r²SCAN with HSE06 band edges gives B replacing Sr in cubic SrTiO$_{3}$ (No. 221) (remark: this method missed its lab check) a most positive thermodynamically stable charge state of 1 e and a lower limit of the stable charge states of 0.00 e. PBE0-D3(BJ) predicts that gaseous TiCp(OMe)3 has a closest Ti-C separation between the central atom and its ligands of 2.373 Å, a r$_{max}$(Ti–C), central atom to ligand of 2.395 Å, a closest Ti-O separation between the central atom and its ligands of 1.797 Å, a r$_{max}$(Ti–O), central atom to ligand of 1.812 Å, an intrinsic atomic orbital charge on the central Ti of 1.43 e and a QTAIM charge on the central Ti of 2.19 e. HSE06 + Boltzmann transport with a constant mean free path predicts that Ti2GaN (P63/mmc) (r2SCAN structure) (remark: not checked against measurements) has an orbital contribution to the transverse MR ratio (3-axis avg., B·λ = 100 T·nm) of 1.6 %, an orbital contribution to the transverse MR ratio (3-axis avg., B·λ = 1000 T·nm) of 39 %, a three-axis-averaged longitudinal orbital magnetoresistance at Bλ = 100 T·nm of 0.53 % and a three-axis-averaged longitudinal orbital magnetoresistance at Bλ = 1000 T·nm of 10 %. RPBE//rev-vdW-DF2 gives MoCl5 adsorbed on Si-terminated Mo5Si3(110) (remark: the same calculation in rev-vdW-DF2 missed its lab check on binding energies) a ΔG of adsorption at 200 °C and a pressure of 10 Pa, harmonic adsorbate model of -0.40 eV, a ΔG of adsorption at 300 °C and a pressure of 10 Pa, harmonic adsorbate model of -0.09 eV and a ΔG of adsorption at 400 °C and a pressure of 10 Pa, harmonic adsorbate model of 0.21 eV. HISS predicts that a near-interface O vacancy with H incorporated in an amorphous Al$_{2}$O$_{3}$/bixbyite In$_{2}$O$_{3}$(001) stack (in the amorphous Al$_{2}$O$_{3}$, 0.1 Å away from interface 1) (remark: one site in one model; shallow levels aren't counted; the passivant doesn't stay bonded at the defect) has a most stable charge state for E$_{F}$ at the bixbyite In$_{2}$O$_{3}$ VBM of 3 e and a stable defect charge at E$_{F}$ − E$_{VBM}$ = E$_{g}$ in bixbyite In$_{2}$O$_{3}$ of 1 e. r²SCAN+rVV10 gives the reaction GeH4 → GeH3* + H* (with the H going to the surface's O, opening one of the surface's Si-O bonds) on methylated a-SiO$_{2}$ representing SiOCH, with surface densities of 2.8 nm⁻² for Si-CH$_{3}$ and 1.4 nm⁻² for OH (surface cell area 1.45 nm²) (remark: this method missed its lab check on barriers; a lower path may exist; one patch of a glass that a learned potential made; the slab may have a lower form) a transition-state energy relative to the adsorbed state of 2.86 eV and an E$_{TS}$ − E(separated reactants) of 2.57 eV. r²SCAN on HSE06 geometries predicts that a defect pair of Cu replacing Zn and a Zn-site vacancy in ZnO (charge 0, spin 3/2, about C1 symmetry, nucleus: Zn with 4 O at 1.94 to 2.01 Å, 4.57 Å from the atom with the most spin) (remark: another electronic state than HSE06's; sensitive to the k-mesh; the isotropic part lacks core polarization) has an a$_{iso}$(⁶⁷Zn) of -6.25 MHz and a ⁶⁷Zn dipolar hyperfine coupling T (A∥ = a$_{iso}$ + 2T) of -0.63 MHz. r²SCAN+rVV10 gives the reaction SiPh(OMe)3 → C9H13O3Si* + H* (by C-H scission; SiPh(OMe)3 = trimethoxy(phenyl)silane) on clean (110) facet of W (surface cell area 1.13 nm²) (remark: crowded by its periodic images) a d$_{TS}$(C–H) of the bond cleaved in the reaction of 1.70 Å and a lower bound on the imaginary frequency of the transition state of 1082 cm-1. DD-r²SCAN predicts that Au replacing In in bixbyite In$_{2}$O$_{3}$ (most stable geometry for each charge state) (remark: not checked against measurements) has a relaxation volume ΔV$_{rel}$ of the 0 charge state of 2.5 Å3, a biaxial strain coefficient of the defect formation energy ((001) plane, tensile positive), lowest value over all orientations, charge state 0 of -65 meV/%, a largest (most positive or least negative) strain derivative of the formation energy among defect orientations, (001) biaxial tension, q = 0 of 2 meV/%, a strain derivative of the defect formation energy for uniaxial stress along [110] (tensile strain positive), charge state 0, minimum over defect orientations of -65 meV/% and a highest slope of formation energy vs. tensile strain among defect orientations, uniaxial stress along [110], charge 0 of 66 meV/%. HSE06 on r²SCAN geometries gives an O atom (neighbours Zn at 1.83 Å (which has 2 O), Zn at 1.92 Å (4 O), Zn at 2.00 Å (4 O), Zn at 2.48 Å (4 O); 4.19 Å from the defect) at an O vacancy holding one H (charge 0; as H on metal; the missing O was bonded to 2 Ga and 1 Zn; nearest metals Ga at 1.8 Å, Zn at 2.0 Å, Ga at 2.4 Å, Zn at 2.5 Å and Zn at 3.1 Å) in amorphous 1:3:6 indium-gallium-zinc oxide (remark: a learned potential made the glass; it may ionize in a larger cell; this form is never the stable one in HSE06) a s-projected atomic spin population (PAW sphere) of 0.006 electrons and a p-orbital spin population in the atom's PAW sphere of 0.051 electrons. dielectric-dependent range-separated hybrid r²SCAN gives Ta_Mo in free-standing monolayer Janus 2H-MoSSe (remark: such values missed their lab check) a transition level ε(0/+1) measured from the VBM of 0.14 eV, a transition level ε(0/+1) measured down from the CBM of 2.45 eV, a charge-state transition energy E(+1/0) on the absolute vacuum scale of -6.19 eV, a transition level ε(-1/0) measured from the VBM of 0.94 eV, a transition level ε(-1/0) measured down from the CBM of 1.65 eV and a charge-state transition energy E(0/-1) on the absolute vacuum scale of -5.39 eV. DFT (PBEsol) gives layer-ordered wurtzite AlN with Sc on 50% of cation sites, all in every second (0001) cation layer (variable-cell relaxation to zero stress, Al$_{24}$Sc$_{24}$N$_{48}$ supercell) a longitudinal wave velocity along the c axis at constant electric displacement of 7.89 km s⁻¹. scalar-relativistic Hartree-Fock gives an isolated system of two neutral platinum atoms (lowest-energy state found, with respect to the isolated atoms) (remark: not checked against measurements) an interaction energy at a separation of 0.45 Å of 7971.2 eV, an interaction energy at a separation of 0.5 Å of 5533.2 eV, an interaction energy at a separation of 0.6 Å of 2844.3 eV, an interaction energy at a separation of 0.7 Å of 1579.3 eV, an interaction energy at a separation of 0.8 Å of 913.7 eV and an interaction energy at a separation of 0.9 Å of 543.3 eV. ωB97M-V//ωB97X-D3(BJ) gives the unimolecular decomposition HNSi⁻ → Si⁻ + NH in vacuum (parent molecule: iminosilylene) (remark: not checked against measurements; more diffuse functions might bind the anion more; the ion is at best metastable) a dissociation energy at 0 K of 5.00 eV. PBE0-D3(BJ) gives the gas-phase reaction AlMe2(NHtBu) → AlMe2 + NHtBu (remark: not checked against measurements) an enthalpy of bond dissociation at 298 K of 405.2 kJ/mol and a ΔS$_{rxn}$ at 298 K and 1 bar of 189 J/(mol K). HSE06 hybrid DFT gives C replacing O in m-HfO$_{2}$ (3-coordinate O site, mean O–Hf bond length 2.08 Å, spin-only moments 0 μB (charge +4) and 1 μB (charge +3), charge +4 in a higher-lying local minimum) (remark: it has rearranged away from the named sites; the host also self-traps holes; such energies were too low in their lab check) a vertical luminescence energy for valence-band hole capture, initial defect charge +3 of 1.04 eV and a vertical valence-band-to-defect transition energy, initial charge +4 of 3.76 eV. harmonic transition-state theory on RPBE//rev-vdW-DF2 gives the dissociation of adsorbed CH$_{2}$CO into adsorbed CH$_{2}$C and O on Mo(110) a log10 k$_{fwd}$ (s⁻¹) at 200 °C of 8.0, a log10 k$_{fwd}$ (s⁻¹) at 300 °C of 8.9, a log10 k$_{fwd}$ (s⁻¹) at 400 °C of 9.6, a log10 of the reverse reaction rate per site in s⁻¹ at unit coverages and 300 °C of -4.9 and a log10 γ at 300 °C, γ = reaction probability per gas-surface collision of 0.0. PBEsol on r²SCAN+rVV10 geometries predicts that a shorted capacitor of polar (Pca21) Hf0.5Zr0.5O2 (001) between Mo(110) electrodes (8 cation planes thick, ordered alloy, bcc Mo strained to fit the film, abrupt single-domain model, polarization counted from cubic fluorite, polarized from bottom to top, with one O vacancy between cation planes 1 and 2 from the bottom, on a site that is fourfold in the bulk, one per 79 Å², neutral cell) (remark: not checked against measurements; the defect is spread over several sites) has an E$_{f}$(vacancy) (vs. O$_{2}$ at 0 K, uncorrected) of 5.55 eV. PBE0-D3(BJ)//ωB97X-D3(BJ) predicts that dissociative electron capture by gaseous PH$_{2}$F to give PHF⁻ and atomic hydrogen (remark: not checked against measurements) has a minimum energy thermochemically required for the reaction at 0 K of 2.24 eV. DFT (PBEsol) predicts that tetragonal (P42/nmc) ZrO2 with Si on 6.25% of the cation sites (stress-free, one quasi-random Zr30Si2O64 cell) (remark: not checked against measurements) has a pseudocubic lattice parameter, shortest axis of 5.051 Å, an intermediate pseudocubic lattice parameter of 5.059 Å and a longest pseudocubic lattice parameter of 5.187 Å. B2GP-PLYP-D3(BJ)//ωB97X-D3(BJ) gives the gas-phase dissociation SnMe2Br2 → SnMeBr2 + CH3 (remark: not checked against measurements) a D_0 of 2.79 eV. PBEsol ΔSCF on HSE06 geometries gives an O atom (bonded to 2 Si at 1.66 Å with an angle of 118°; 2.6 Å from the defect's centre; 0.9 Å into the amorphous SiO2 from the interface at the Si face (0001) of 4H-SiC) at an O vacancy (charge 0; 0.9 Å into the amorphous SiO2 from the interface at the Si face (0001) of 4H-SiC) in a stack of nitrided 4H-SiC/SiO$_{2}$ stack with (0001) and (000-1) interfaces (remark: atoms' shifts narrowly missed their lab check; one small model of the interface) an O 1s binding energy shift relative to the average inside the defect-free amorphous SiO$_{2}$ of -0.92 eV, an O 1s ΔBE (initial-state part, ref. mean BE inside a-SiO$_{2}$ without the defect) of 0.14 eV and a core-hole relaxation contribution to the O 1s chemical shift vs. the defect-free a-SiO$_{2}$ interior average of -1.06 eV. r2SCAN meta-GGA gives an O atom (bonded to 3 In and 1 Zn; 2.89 Å from the defect) at an O vacancy holding two H (charge 0; as two H on metals; the missing O was bonded to 4 In; nearest metals In at 2.1 Å, In at 2.1 Å, In at 2.3 Å, In at 2.5 Å and In at 3.5 Å) in amorphous In-Zn-O with In:Zn = 1:1 (remark: not checked against measurements; a learned potential made the glass; includes a lasting rearrangement of the glass; with the core hole its sign may differ) an O 1s BE shift (initial state only) vs. mean O BE of the defect-free film of 0.34 eV and an initial-state O 1s core-level shift (CLS) from the same atom's binding energy in the pristine structure of -0.01 eV. harmonic transition-state theory on rev-vdW-DF2 predicts that the SiH$_{2}$F$_{2}$_ads → SiHF$_{2}$_ads + H_ads step on the Ru/Si-terminated surface of CsCl-type RuSi(110) (remark: this method missed its lab check on barriers; it probably has a faster way to split) has a log10 k$_{fwd}$ (s⁻¹) at 200 °C of 10.2, a log10 k$_{fwd}$ (s⁻¹) at 300 °C of 10.8, a log10 k$_{fwd}$ (s⁻¹) at 400 °C of 11.3, a log10 of the reverse reaction rate per site in s⁻¹ at unit coverages and 300 °C of 10.4 and a log10 γ at 300 °C, γ = reaction probability per gas-surface collision of 0.0.